Computed values

When Y2CuZn3 (space group Pmm2) is calculated with DFT (r2SCAN), the volume-normalized absorption cross section of a small nanosphere in water (400–700 nm) is 36 μm²/μm³ and the volume-normalized absorption cross section of a small nanosphere in water (700–1350 nm) is 4.6 μm²/μm³. We ran DFT (r2SCAN) on BaAg7Zn5 (space group Imm2) and found that its volume-normalized absorption cross section of a small nanosphere in water (400–700 nm) is 21 μm²/μm³ and its volume-normalized absorption cross section of a small nanosphere in water (700–1350 nm) is 2.6 μm²/μm³.